Simulation summary

Within HSE06 hybrid DFT, Ca8Pa7TeF48 (I4mm) is found to have a theoretical energy gap of 3.52 eV.
Cd2SeS (I41/amd, tetragonal) was studied in HSE06 hybrid DFT, where its theoretical energy gap equals 0.66 eV.